Computed values

formula	symmetry	system	method	remark	result
TiV5Sn2	P-4m2	Al substituting for Sn, 1 in 8	LDA	doubtful: it includes the strain energy of another functional's geometry	substitution energy E_sub 0.01 eV
Ca3MnGa3Ge2(10-10)	P-62m	12.0 Å thick layer	HSE06	-	calculated band gap 0.00 eV
Nb3Ga2C	P4132	V substituting for Nb, 1 in 12	rev-vdW-DF2	-	calculated energy gap between occupied and unoccupied states 0.000 eV
SnGe2(001)	I41/amd	d_slab = 18.0 Å, hydrogen termination	r2SCAN	-	excess energy per unit surface area vs. the bulk and free H2 molecules 0.506 J/m2